With transition-state theory on rev-vdW-DF2//r2SCAN+rVV10, we obtain for Mo(CO)6 adsorbed on a full inhibitor layer of benzenethiol (bound by PhSH → C6H5S* + ½ H2; 2.0 per nm²), less one molecule per cell, on bare W(110) slab (1.48 nm² supercell, gas pressure 10 Pa) (remark: not checked against measurements; the adsorbed molecule has taken so much charge that it has all but reacted; with estimated vibrations) a log10 of the equilibrium site occupancy (fraction of sites) by the intact molecule at 250 °C, neglecting reactions of 0.0.
With transition-state theory on rev-vdW-DF2//r2SCAN+rVV10, we obtain for bis(ethylcyclopentadienyl)ruthenium adsorbed on a full inhibitor layer of acetic acid (bound by AcOH + OH* → C2H3O2* + H2O; 4.1 per nm²), less one molecule per cell, on amorphous MoO3 with 4.1 × 10¹⁴ OH/cm² (model of Mo native oxide) (1.46 nm² supercell, gas pressure 10 Pa) (remark: not checked against measurements; a structure isn't fully relaxed; one patch of a glass that a learned potential made; the reference layer relaxed to a lower form; with estimated vibrations) a log10 of the equilibrium site occupancy (fraction of sites) by the intact molecule at 250 °C, neglecting reactions of -8.8.
With transition-state theory on r2SCAN+rVV10, we obtain for tricarbonyl(trimethylenemethane)ruthenium adsorbed on a full inhibitor layer of (dimethylamino)dimethyl(octyl)silane (bound by SiMe2(nOct)(NMe2) + H* → SiC10H23* + C2H7N; 2.8 per nm²), less one molecule per cell, on a-SiO2 (4.1 OH/nm²) (1.45 nm² supercell, gas pressure 10 Pa) (remark: not checked against measurements; one patch of a glass that a learned potential made; the reference layer relaxed to a lower form; the slab has a lower form; with estimated vibrations) a log10 of the equilibrium site occupancy (fraction of sites) by the intact molecule at 250 °C, neglecting reactions of -7.7.
With transition-state theory on ωB97M-V//r2SCAN+rVV10, we obtain for H2 adsorbed on β-Si3N4(0001) with 6.0 OH and 6.0 NH per nm², carrying the product of O-H* + MoCp2H2 → O-MoH(C5H5)2* + H2 (1.50 nm² supercell, gas pressure 10 Pa) (remark: not checked against measurements; the slab has a lower form) a log10 of the equilibrium site occupancy (fraction of sites) by the intact molecule at 250 °C, neglecting reactions of -7.3.
With transition-state theory on rev-vdW-DF2//r2SCAN+rVV10, we obtain for MoCl5 adsorbed on a full inhibitor layer of butanethiol (bound by BuSH + OH* → C4H9S* + H2O; 3.1 per nm²), less one molecule per cell, on a-Ta2O5 (4.7 OH/nm²) (1.27 nm² supercell, gas pressure 10 Pa) (remark: not checked against measurements; one patch of a glass that a learned potential made; the slab has a lower form; with estimated vibrations) a log10 of the equilibrium site occupancy (fraction of sites) by the intact molecule at 400 °C, neglecting reactions of -4.0.
With transition-state theory on optB88-vdW//r2SCAN+rVV10, we obtain for MoO2Cl2 adsorbed on a full inhibitor layer of (dimethylamino)trimethylsilane (bound by SiMe3(NMe2) + H* → SiC3H9* + C2H7N; 2.8 per nm²), less one molecule per cell, on hydroxylated (0001) surface of wurtzite ZnO with 5.6 bridging OH groups per nm² (1.44 nm² supercell, gas pressure 10 Pa) (remark: not checked against measurements; the polar slab has an unscreened field; with estimated vibrations) a log10 of the equilibrium site occupancy (fraction of sites) by the intact molecule at 400 °C, neglecting reactions of 0.0.
Calculations on MoO2Cl2 adsorbed on a full inhibitor layer of 1-octanethiol (bound by OctSH → C8H17S* + ½ H2; 5.6 per nm²) on bare TiN(100) (1.78 nm² cell, gas at 10 Pa) with transition-state theory on rev-vdW-DF2//r2SCAN+rVV10 (remark: not checked against measurements; its electronic state is in doubt; with estimated vibrations) yield a log10 of the equilibrium site occupancy (fraction of sites) by the intact molecule at 400 °C, neglecting reactions of -11.1.
Calculations on Mo(CO)6 adsorbed on a full inhibitor layer of diethyl sulfide (bound by Et2S → C2H5S* + C2H5*; 2.6 per nm²), less one molecule per cell, on bare Mo(110) (1.54 nm² cell, gas at 10 Pa) with transition-state theory on r2SCAN+rVV10 (remark: not checked against measurements; the adsorbed molecule has taken so much charge that it has all but reacted; the inhibitors move aside, over an unknown barrier; the reference layer relaxed to a lower form; with estimated vibrations) yield a log10 of the equilibrium site occupancy (fraction of sites) by the intact molecule at 250 °C, neglecting reactions of 0.0.
With transition-state theory on optB88-vdW//r2SCAN+rVV10, we obtain for bis(cyclopentadienyl)nickel adsorbed on a full inhibitor layer of aniline (bound by aniline → C6H6N* + ½ H2; 5.4 per nm²) on bare Cu(111) slab (1.48 nm² supercell, gas pressure 10 Pa) (remark: not checked against measurements; with estimated vibrations) a log10 of the equilibrium site occupancy (fraction of sites) by the intact molecule at 250 °C, neglecting reactions of -8.3.
With transition-state theory on optB88-vdW//r2SCAN+rVV10, we obtain for bis(1-dimethylamino-2-propoxo)nickel adsorbed on bare Ru(0001) slab (1.57 nm² supercell, gas pressure 10 Pa) (remark: not checked against measurements; the adsorbed molecule has a nearly broken bond) a log10 of the equilibrium site occupancy (fraction of sites) by the intact molecule at 250 °C, neglecting reactions of 0.0.
With transition-state theory on optB88-vdW//r2SCAN+rVV10, we obtain for diethylzinc adsorbed on a full inhibitor layer of (dimethylamino)trimethylsilane (bound by SiMe3(NMe2) + H* → SiC3H9* + C2H7N; 2.7 per nm²), less one molecule per cell, on a-Al2O3 (7.2 OH/nm²) (1.11 nm² supercell, gas pressure 10 Pa) (remark: not checked against measurements; one patch of a glass that a learned potential made; the slab has a lower form; with estimated vibrations) a log10 of the equilibrium site occupancy (fraction of sites) by the intact molecule at 250 °C, neglecting reactions of -2.1.
Calculations on (cyclopentadienyl)tris(dimethylamido)zirconium adsorbed on a full inhibitor layer of aniline (bound by aniline + OH* → C6H6N* + H2O; 4.2 per nm²) on a-HfO2 (6.7 OH/nm²) (1.19 nm² supercell, gas pressure 10 Pa) with transition-state theory on ωB97M-V//r2SCAN+rVV10 (remark: not checked against measurements; one patch of a glass that a learned potential made; with estimated vibrations) yield a log10 of the equilibrium site occupancy (fraction of sites) by the intact molecule at 250 °C, neglecting reactions of -7.7.